DFT results

orthorhombic FeZr₂O₅ in Cmcm, #63 by DFT-PBE → atomic volume 14 Å^3/atom
orthorhombic NaGaBr₂Cl₂ in Fmm2, #42 by r2SCAN+rVV10 → ΔEf -1.4 eV/atom
trigonal Rb₂BaHfGe₂O₈ in P3̄m1, #164 by DFT-r2SCAN → ΔEf -2.5 eV/atom
GdCo2B2C in I4/mmm by DFT-r2SCAN → calculated density 7.94 g/cc
CNSeI in P21 by r2SCAN+D4 → calculated density 3.56 g/cc, formation energy with respect to competing phases 494 meV per atom
MgMnP2O6 in P312 by r2SCAN+U → atomic volume 12 Å^3/atom
cubic Cs₂ThUO₆ in Fm3̄m, #225 by DFT-HSE06 → computed minimum direct energy gap 3.65 eV
cubic Cs₂ThBr₆ in Fm3̄m, #225 by r2SCAN+rVV10 → calculated density 4.73 g/cc, formation energy with respect to competing phases -70 meV per atom, energy of cohesion 3.96 eV/atom
monoclinic ThP₂O₇ in P2₁/m, #11 by the Bethe-Salpeter equation (on r2SCAN's bands) → Eb^BSE (lowest singlet exciton) 1.845 eV, E(first bright exciton) − E(S1) 285 meV, total oscillator strength f_tot of the first bright exciton 0.13 per nm³, oscillator strength of the first bright exciton along its strongest polarization direction 0.4 per nm³, energy of the lowest singlet exciton relative to the lowest triplet 5.4 meV
W2Re3Be in P63/mmc by DFT-r2SCAN → calculated density 18.00 g/cc, energy of cohesion 6.93 eV/atom, electronic DOS g(EF) 1.22 per eV per atom
hexagonal VMoN₂ in P6̄m2, #187 by DFT-PBE → ΔEf -0.8 eV/atom
LiTbO2 in C2/m by DFT-r2SCAN (remark: 4f moments left out) → net spin moment 0.0 μB/atom